DFT (r2SCAN) run on P6_3mc GaN with a substitutional Zn_Ga concentration of 6.1×10²⁰ cm⁻³ (1.39% of Ga sites), periodically doped with neutral impurities, r2SCAN cell parameters from before doping, excluding SOC (remark: not checked against measurements) finished: unfolded spectral weight at the Fermi wave vector k_F = 61 %, Zn-projected weight of the band at E_F = 5.6 %, projection of the pristine host band onto the atom the dopant replaces, at the Fermi surface = 0.3 %